DFT (r2SCAN) gives Sc3Ti4WTc4Ru4 (space group Fm-3m) a volume of 15.2 Å³ per atom.
DFT (r2SCAN) predicts that Mg15PtTi16O48 (space group P1) has a bulk modulus of 172 GPa.